{"formula": "bcc elemental ruthenium", "xc": "LDA (VWN)", "remark": "doubtful: it includes the strain energy of another functional's geometry", "energy relative to hcp [meV atom⁻¹]": 687.1}